The point defect In_Ga⁰ in tetragonal Hf2Pd2Cu2InGa (P-4m2, no. 115) (supercell of 32 atoms) was studied in r2SCAN+SOC, where its N(E) within ~0.4 eV of E_F equals 0.358 states/eV per atom.
Within DFT (PBEsol), MnFe5CoNi5 (P4mm) is found to have a N(E) within ~0.4 eV of E_F of 0.992 states/eV per atom, a spin polarization near E_F of -5.44 % and a max. atomic spin moment m_s of 2.514 μB.
Within DFT (PBEsol), a neutral Hf vacancy in ScHfN (P3m1) (27-atom cell) is found to have a N(E) within ~0.4 eV of E_F of 0.749 states/eV per atom.
Within r2SCAN meta-GGA, the point defect Si_C (next to 3 Nb and 3 Ta) in rhombohedral Hf2Ta3Nb2C7 (R-3m, no. 166) (14.3% Si-doped) is found to have a N(E) within ~0.4 eV of E_F of 0.397 states/eV per atom.
A neutral Se vacancy (next to 2 Sb and 1 Ti) in a sheet of TiSbSe4 (36-atom cell) was studied in HSE06 hybrid DFT, where its N(E) within ~0.4 eV of E_F equals 0.197 states/eV per atom.
The point defect In_Sn (next to 2 Si and 2 Sn) in triclinic Sn2GeSi11 (P1, no. 1) (substituted fraction x = 1/4) was studied in r2SCAN meta-GGA, where its N(E) within ~0.4 eV of E_F equals 0.050 states/eV per atom.
tetragonal Hf4VC5 (I4/mmm, no. 139) was studied in mTASK, where its N(E) within ~0.4 eV of E_F equals 0.258 states/eV per atom.
tetragonal Sc5Sn2Sb (I4/mcm, no. 140) was studied in v2-sregTM, where its N(E) within ~0.4 eV of E_F equals 1.132 states/eV per atom.
Within HSE06 hybrid DFT, Ag substituting for Ru in SrRuIrSi2 (I-4m2) (1 in 5) is found to have a N(E) within ~0.4 eV of E_F of 0.266 states/eV per atom.
tetragonal NiCu5Al2 (P4/mmm, no. 123) was studied in r2SCAN meta-GGA, where its N(E) within ~0.4 eV of E_F equals 0.359 states/eV per atom.
Ba2TiNbO6 (Fm-3m) was studied in HSE06 hybrid DFT, where its N(E) within ~0.4 eV of E_F equals 0.197 states/eV per atom.
Within HSE06 hybrid DFT, LaCuO3 (R-3c) is found to have a N(E) within ~0.4 eV of E_F of 0.186 states/eV per atom.
orthorhombic MoPb3O8 (Immm, no. 71) was studied in SCAN+rVV10, where its N(E) within ~0.4 eV of E_F equals 0.216 states/eV per atom.
Within r2SCAN meta-GGA, the point defect Mo_V (8-fold site) in orthorhombic V3Ru5 (Pbam, no. 55) (substituted fraction x = 1/12) is found to have a N(E) within ~0.4 eV of E_F of 0.528 states/eV per atom.
Within DFT (PBEsol), tetragonal Ba2MgPd4Sb3 (P-4m2, no. 115) is found to have a N(E) within ~0.4 eV of E_F of 0.447 states/eV per atom.
Within r2SCAN meta-GGA, monoclinic HfMn2Ga5 (C2/m, no. 12) is found to have a N(E) within ~0.4 eV of E_F of 0.343 states/eV per atom, a spin polarization near E_F of -14.75 % and a max. atomic spin moment m_s of 3.273 μB.
Within optB88-vdW, the point defect Zn_Ag⁰ (site 2 of 4) in tetragonal Ag9Zn2Al (P4/mmm, no. 123) (supercell of 24 atoms) is found to have a N(E) within ~0.4 eV of E_F of 0.311 states/eV per atom.
The point defect Au_Cu (site 5 of 5) in monoclinic AgCu7 (P2/m, no. 10) (substituted fraction x = 1/28) was studied in DFT (PBEsol), where its N(E) within ~0.4 eV of E_F equals 0.294 states/eV per atom.
The point defect Fe_Ni in monoclinic MgLaNi2Si2 (C2/m, no. 12) (substituted fraction x = 1/8) was studied in HSE06 hybrid DFT, where its N(E) within ~0.4 eV of E_F equals 0.424 states/eV per atom, its spin polarization near E_F equals 8.39 %, its total magnetization of the cell equals 2.329 μB and its max. atomic spin moment m_s equals 2.720 μB.
Within r2SCAN+SOC, the point defect Pt_Au in rhombohedral CoAuSn6 (R-3, no. 148) (substituted fraction x = 1/4) is found to have a N(E) within ~0.4 eV of E_F of 0.528 states/eV per atom.
Within r2SCAN+D3(BJ), the point defect Ag_Pt in tetragonal PtPdSn4 (P4/mmm, no. 123) (substituted fraction x = 1/4) is found to have a N(E) within ~0.4 eV of E_F of 0.360 states/eV per atom.
orthorhombic Pt2Cu3Zn3 (Pmmm, no. 47) was studied in DFT (PBEsol), where its N(E) within ~0.4 eV of E_F equals 0.290 states/eV per atom.
The point defect Ti_Nb in tetragonal Nb2MoNi (P4/mmm, no. 123) (substituted fraction x = 1/16) was studied in DFT (PBEsol), where its N(E) within ~0.4 eV of E_F equals 0.884 states/eV per atom.
Within DFT-LDA, Ta substituting for Nb in 3R-NbSe2 (R3m) (25% Ta) (remark: doubtful: the cells may differ in a second way, such as a distortion that only some of them made, so their differences needn't come from the stated change) is found to have a N(E) within ~0.4 eV of E_F of 0.696 states/eV per atom.
The point defect V_Nb⁰ (site 2 of 5) in tetragonal Nb14WZn (P4/mmm, no. 123) (supercell of 32 atoms) was studied in r2SCAN meta-GGA, where its N(E) within ~0.4 eV of E_F equals 1.010 states/eV per atom.
Within SOGGA, Cu substituting for Fe in Na6FeS4 (P63mc) (1 in 4) is found to have a N(E) within ~0.4 eV of E_F of 0.260 states/eV per atom, a spin polarization near E_F of -87.86 %, a total magnetization of the cell of 13 μB and a max. atomic spin moment m_s of 3.299 μB.
Within r2SCAN meta-GGA, the point defect Pb_Ga (3-fold site) in hexagonal Ba2Sr3InGa5 (P-6m2, no. 187) (substituted fraction x = 1/20) is found to have a N(E) within ~0.4 eV of E_F of 0.553 states/eV per atom.
The point defect Cu_Ru in tetragonal SrRu2SiP (I4mm, no. 107) (substituted fraction x = 1/10) was studied in DFT-LDA, where its N(E) within ~0.4 eV of E_F equals 0.388 states/eV per atom.
The point defect V_Ag⁰ (next to 9 Ag and 3 Au) in trigonal Au3Ag7Al (P3, no. 143) (supercell of 33 atoms) was studied in DFT (PBEsol), where its N(E) within ~0.4 eV of E_F equals 0.290 states/eV per atom.
The point defect N_i⁰ in cubic VNi3Se4 (P-43m, no. 215) (supercell of 32 atoms) was studied in DFT-LDA, where its N(E) within ~0.4 eV of E_F equals 0.745 states/eV per atom.
trigonal Ga2Al4N3As3 (P3m1, no. 156) was studied in optB88-vdW, where its N(E) within ~0.4 eV of E_F equals 0.084 states/eV per atom.
Within rVV10, the point defect Ag_Pt in L11 PtCu (R-3m, no. 166) (substituted fraction x = 1/16) is found to have a N(E) within ~0.4 eV of E_F of 0.543 states/eV per atom.